Crystal, Space group, Method, Remark, Formation energy referenced to the Pc phases of TiVO₄ and TiNbO₄ [meV per atom]
Ti2NbVO8, P1, r²SCAN, doubtful: it includes the strain energy of another functional's geometry, -56.22